Simulation summary

At the r2SCAN with HSE06 band edges level, V(Be) in Be2Ge2As3P in C2 shows a unpaired electrons (charge +2) of 0.00, a unpaired electrons (charge +1) of 1, a unpaired electrons (charge 0) of 0.00, a unpaired electrons (charge -1) of 1 and a unpaired electrons (charge -2) of 0.00.